DFT results

[HSE06 on r2SCAN geometries] amorphous In-Zn oxide (In:Zn = 1:5), O atom (bonded to 1 In and 3 Zn; 2.76 Å from the defect) at two interstitial H from a split H2 (charge 0; as one H on metal and a hydroxyl; the metals nearest to either H are Zn at 1.6 Å, Zn at 2.4 Å, Zn at 2.5 Å, In at 2.6 Å and In at 2.7 Å) (remark: such values missed their lab check; a learned potential made the glass; includes a lasting rearrangement of the glass): C_Q(¹⁷O) = 2.63 MHz
[rev-vdW-DF2] elementary step H₂O₂* → OOH* + H* on Cl-covered Mo(110) with 8.9 preadsorbed Cl atoms per nm², slab area 1.12 × 10⁻¹⁴ cm² per cell (remark: this method missed its lab check on clean surfaces' barriers; only an estimate, as no saddle converged; a reactant or product has no intact minimum): transition-state level on the energy profile, with the gas-phase reactant as zero = 0.74 eV